[HSE12] SrAg5 [F-43m, cubic], neutral Ag vacancy (6-fold site), periodic cell with 24 atoms: density of states within about 0.4 eV of the Fermi energy = 0.275 states/eV per atom
[PET-OMat-S+D3(BJ) (machine-learned potential)] Cu2SiTe3 [Fdd2]: incompressibility = 59 GPa